Calculated properties

tantalum titanium platinum selenide Ta₂TiPt₂Se₁₀ (space group P1, no. 1), neutral Pt vacancy (V_Pt) (site 1 of 2), 30-atom supercell by r2SCAN+rVV10 => average DOS within approximately ±0.4 eV of the Fermi level 0.288 states/eV per atom
magnesium zinc telluride MgZn₅Te₆ (space group P3m1, no. 156), As at the Te position (As_Te) (site 5 of 6), 1 of 18 replaced by PBEsol+D3(BJ) (remark: doubtful: it includes the strain energy of another functional's geometry) => energy of substitution 1.22 eV